Calculated properties

Q: What does optB88-vdW//rev-vdW-DF2 give for the reaction TiCpCl3* + H* → TiCpCl2* + HCl* on Al-terminated γ-TiAl(110) (remark: this method puts whole depositions too far uphill)?
A: The reaction energy (each species adsorbed separately) is 0.94 eV.

Task: estimate the RPBE//rev-vdW-DF2 result for the reaction Ru(acac)2(CO)2* + O* → Ru(acac)2(CO)* + CO2* on Ru(0001) (acac: acetylacetonate) (remark: this method puts whole depositions too far uphill).
Answer: reaction energy (each species adsorbed separately) 0.77 eV

Q: What does r2SCAN+rVV10 give for the reaction MoCl5 → MoCl4* + Cl* at a full inhibitor layer of (dimethylamino)trimethylsilane (bound by SiMe3(NMe2) → SiC5H14N* + ½ H2; 1.8 per nm²), less one molecule per cell, on clean (111) surface of platinum (1.67 nm² supercell) (remark: not checked against measurements)?
A: The reaction energy (from the separated reactants to the adsorbed products) is -3.82 eV.

Q: What does optB88-vdW//rev-vdW-DF2 give for the reaction CHC* → C2* + H* on Al/Rh-terminated RhAl(110) (remark: not checked against measurements)?
A: The reaction energy (each species adsorbed separately) is 0.21 eV.

Q: What does r2SCAN+rVV10//rev-vdW-DF2 give for formation of cyclo[CH2CH2CH2CHCH]* and H* from cyclo[CH2CH2CH2CH2CH]* on the Al3Sc(111) facet with Al/Sc termination (remark: not checked against measurements)?
A: The reaction energy (each species adsorbed separately) is -0.06 eV.

Q: What does rev-vdW-DF2//r2SCAN+rVV10 give for the reaction O-SiMe2(NMe2)* + OH → O-SiMe(NMe2)(OH)* + Me (ligand's substitution by a radical; following O-H* + SiMe2(NMe2)2 → O-SiMe2(NMe2)* + HNMe2; the grafted Si is bonded to one O of the surface) on SiO2(101) surface (α-cristobalite) bearing 4.9 OH/nm² as single silanols (1.63 nm² surface cell) (remark: not checked against measurements)?
A: The reaction energy (from the separated reactants to the separated products) is -1.90 eV.

Q: What does rev-vdW-DF2//r2SCAN+rVV10 give for the reaction Mo(MeCp)(CO)2(NO) → O* + C8H7MoNO2* (Mo(MeCp)(CO)2(NO) = dicarbonyl(methylcyclopentadienyl)(nitrosyl)molybdenum) on clean (111) surface of copper (0.88 nm² supercell) (remark: not checked against measurements)?
A: The reaction energy (from the separated reactants to the adsorbed products, with the surface annealed) is -1.56 eV.

Task: estimate the rev-vdW-DF2 result for the loss of one H atom from adsorbed CH3CC to the Co/Si-terminated CoSi(100) surface, leaving CH2CC* and H* (remark: not checked against measurements).
Answer: reaction energy (each species adsorbed separately) 0.53 eV

Task: estimate the rev-vdW-DF2//r2SCAN+rVV10 result for the reaction N-H* + HfCp2Cl2 → N-Hf(C5H5)2Cl* + HCl (HfCp2Cl2 = dichlorobis(cyclopentadienyl)hafnium) at a full inhibitor layer of acetic acid (bound by AcOH + NH2* → C2H3O2* + NH3; 4.3 per nm²), less one molecule per cell, on amorphous Si3N4 with 4.3×10¹⁴ cm⁻² NH2 and 4.3×10¹⁴ cm⁻² NH (1.16 nm² supercell) (remark: not checked against measurements; a spectator ligand has slipped on or left its metal; its edge-sharing tetrahedra may be unusually reactive; one patch of a glass that a learned potential made; the slab has a lower form).
Answer: reaction energy (from the separated reactants to the adsorbed products) 1.87 eV

Task: estimate the optB88-vdW//rev-vdW-DF2 result for CCCHCH(O)O(ads) → CHCC(ads) + HCOO(ads) on W(110) (remark: not checked against measurements).
Answer: reaction energy (each species adsorbed separately) 0.22 eV

Q: What does RPBE//rev-vdW-DF2 give for the surface reaction B2* → 2 B* over the Si-terminated (10-12) plane of TaSi2 (remark: not checked against measurements)?
A: The reaction energy (each species adsorbed separately) is -0.38 eV.

Q: What does optB88-vdW//r2SCAN+rVV10 give for the reaction [C5H7O2]* + Mo(PhEt)2 → [C5H7O2]Mo(PhEt)* + PhEt (Mo(PhEt)2 = bis(ethylbenzene)molybdenum) at a full inhibitor layer of acetylacetone (enol) (bound by Hacac → C5H7O2* + ½ H2; 3.3 per nm²) on clean (110) surface of molybdenum (1.54 nm² supercell) (remark: not checked against measurements)?
A: The reaction energy (from the separated reactants to the separated products) is 1.38 eV.

Q: What does r2SCAN+rVV10 give for the etch step F(g) → F (on its neighbour Si), with none of the surface's bonds parted (the first reaction of F• near the Ge-Si back bond of (*Si)2(*SiF)GeF) on Si0.5Ge0.5(100) (2×1) reconstruction with one F on each atom of the dimers (at a site where one Si atom starts bonded to Si at 2.35, Ge at 2.39, Ge at 2.40, Ge at 2.40 Å, 1.22 nm² cell) (remark: not checked against measurements; its electronic state is in doubt; one random arrangement of the alloy)?
A: The reaction energy (from the separated reactants to the product) is -3.61 eV.

Q: What does r2SCAN on r2SCAN+rVV10 geometries give for the reaction Si-H + H2 → Si-H + H2 of one molecule with one Si-H bond in amorphous hydrogenated silicon carbonitride (a-SiCN:H) containing 39 at.% hydrogen (Si36N22C28H54 model) (at one 1.46 Å Si–H bond selected for a low product energy, attacked Si coordinated by 1 H and 3 N, leaving H by 1 Si) (remark: the same calculation in r2SCAN+rVV10 missed its lab check on reaction energies; the glass is a bond-switching model; an exchange, so it measures only a rearrangement of the glass)?
A: The reaction energy (from the free gas and the empty glass, with the by-product removed to the gas, negative if favourable) is -0.39 eV.

Task: estimate the RPBE//rev-vdW-DF2 result for TiI3* → TiI2* + I* on the Si-terminated C54-TiSi2(111) surface (remark: this method puts whole depositions too far uphill).
Answer: reaction energy (each species adsorbed separately) -0.16 eV

Q: What does RPBE//rev-vdW-DF2 give for W(CH2)(CH3)5(ads) → W(CH3)5(ads) + CH2(ads) on Si-terminated t-WSi2(112) (remark: this method puts whole depositions too far uphill; the surface itself rearranges)?
A: The reaction energy (each species adsorbed separately) is 0.17 eV.

Task: estimate the HSE06-D3(BJ)//r2SCAN+rVV10 result for the reaction O-H* + SiMe(NMe2)3 → O-SiMe(NMe2)2* + HNMe2 (SiMe(NMe2)3 = tris(dimethylamino)(methyl)silane) on amorphous Al2O3 with 7.2 OH/nm² (1.11 nm² supercell) (remark: not checked against measurements; one patch of a glass that a learned potential made; the slab has a lower form).
Answer: reaction energy (from the separated reactants to the separated products) -1.25 eV

Task: estimate the rev-vdW-DF2 result for the loss of one H atom from adsorbed CH2CHCC to the Al/Co-terminated CoAl(110) surface, leaving CHCHCC* and H* (remark: not checked against measurements).
Answer: reaction energy (each species adsorbed separately) -0.42 eV

Q: What does HSE06-D3(BJ)//r2SCAN+rVV10 give for the reaction BH* → B* + H* (decomposition of an adsorbed fragment; the group's H moves to a surface Si atom that is bonded to its site) bridging neighbouring atoms of two dimers in one row (Si and Si) on clean Si(001)-(2×1) apart from the reaction site (2.36 nm² surface cell) (remark: not checked against measurements; a state with two lone dangling bonds may have a lower, spin-polarized form; its electronic state is in doubt; the surface rearranged as it relaxed)?
A: The reaction energy is 0.61 eV.

Q: What does rev-vdW-DF2//r2SCAN+rVV10 give for the etch step F2(g) → F (on a further Ge) + F (on the site's own Ge), with none of the surface's bonds parted (the first reaction of F2 near the Ge-Ge back bond of (*Ge)2GeF2; once the site has reacted with 1 HF) on Ge(100)-(2×1), with one H on each dimer atom (1.28 nm² cell) (remark: not checked against measurements)?
A: The reaction energy (from the separated reactants to the product) is -4.63 eV.

Q: What does optB88-vdW//rev-vdW-DF2 give for CHCHCCHCHC(ads) → CHCCHCHC(ads) + CH(ads) on Ni(111) (remark: not checked against measurements)?
A: The reaction energy (each species adsorbed separately) is -0.19 eV.

Q: What does optB88-vdW//r2SCAN+rVV10 give for the reaction SiPh(OMe)3 → C9H13O3Si* + H* (by C-H scission, with the H going to the surface's N; SiPh(OMe)3 = trimethoxy(phenyl)silane) on clean TiN(100) (1.16 nm² supercell) (remark: not checked against measurements)?
A: The reaction energy (from the separated reactants to the adsorbed products) is -1.08 eV.

Task: estimate the rev-vdW-DF2 result for the reaction MeCpH* → (MeCp)* + H* on Ir(111) (MeCpH: 1-methylcyclopentadiene) (remark: not checked against measurements).
Answer: reaction energy (each species adsorbed separately) -0.37 eV

Task: estimate the r2SCAN+rVV10//rev-vdW-DF2 result for the loss of one H atom from adsorbed CH3CHO to the Ni/Si-terminated NiSi(111) surface, leaving CH3CO* and H* (remark: not checked against measurements).
Answer: reaction energy (each species adsorbed separately) -0.25 eV